compound  space group  experiment  functional  result
PuRu3C  Pm-3m  -  r²SCAN  magnetization M 0.00 μB/atom
PtCsS2  Cmcm  -  r2SCAN+rVV10  calculated electronic band gap 0.27 eV
CaSc2Pd3  P4/mmm  -  r²SCAN  mean Bader charge on calcium atoms 1.32 e; mean Bader charge on scandium atoms 1.60 e; mean Bader charge on palladium atoms -1.51 e
Ag2YSr  P4/mmm  -  r²SCAN  bulk modulus K 45 GPa
SnTe  P63/mmc  -  r2SCAN+rVV10  density of states at the Fermi energy 0.15 per eV per atom
PuTl3Rb2O6  C2/m  -  r2SCAN+U  mean Bader charge on rubidium atoms 0.84 e; mean Bader charge on thallium atoms 0.68 e; mean Bader charge on plutonium atoms 2.69 e; mean Bader charge on oxygen atoms -1.07 e
C3H8N4O2S  P21/c  -  r2SCAN+rVV10 shifted to the HSE06 gap  lowest photon energy with direct absorption coefficient α_dir ≥ 1 μm⁻¹ 4.43 eV; calculated offset of the absorption onset above the band gap 0.07 eV; lowest photon energy with direct absorption coefficient α_dir ≥ 10 μm⁻¹ 4.55 eV; α_dir(589 nm) 0.00 per μm; ideal solar conversion efficiency of a 0.5 micron thick PV cell without phonon-assisted absorption 0.0 %
PbRb2O3  Cmc21  PbRb2O3 (Pnma): density = 5.69 g/cm³ (directly measured, not X-ray density)  r²SCAN  G 17.5 GPa; elastic modulus 46.3 GPa; Poisson's ratio σ 0.32; crystallographic density D_x 5.78 g cm⁻³; bulk modulus 43.0 GPa; A^U 1.6